With Quantum ESPRESSO (ultrasoft), we obtain for the stack of ruthenium substrate, Co3 film and Cu2 capping layer at a strain of +1.1% a Φ of 4.60 eV and a W_sep of the cap of 3.74 J m-2.
With VASP (PBE+U), we obtain for Ag(100)|MgO|MnO at −2% strain a Φ of 2.85 eV, a ΔE_ordering of 36.2 meV, a film stress × thickness of -11.1 N/m and an interfacial work of separation of 0.357 J m-2.
Calculations on Au(100)|NiO|MgO at −2% strain with our DFT code (r²SCAN) yield a Φ of 3.14 eV, a ΔE_ordering of 123 meV and an interfacial work of separation of 0.750 J m-2.
With PBE+U, we obtain for Pd(100)|NiO|NiO|MgO at +2% strain a Φ of 3.47 eV, a ΔE_ordering of 79.0 meV and an interfacial work of separation of 0.844 J m-2.